Computed values

## RuCoNiGe6 (space group Imm2), (110) surface, 9.8 Å film
rev-vdW-DF2 results
electron work function: 4.53 eV

## Li2Ga2Se3S(0 1 0) surface (space group Cm, #8), 9.8 Å thick layer
PBEsol results
electron affinity: 4.42 eV

## YSc4Al2InN8 (space group Pm)
PBE results
energy of mixing ΔE_mix (reference states: YSc4In3N8 and YSc4Al3N8, both in space group Pm): 9.888 meV atom⁻¹

## GeSi2O6 (space group C2), neutral Ge vacancy, 36-atom cell
HSE06@PBE results
calculated widest gap in the density of states around EF: 3.056 eV
calculated ε(lowest unoccupied) − ε(highest occupied): 2.429 eV
total spin magnetic moment of the cell: 4 Bohr magnetons
highest spin moment of any atom: 0.515 Bohr magnetons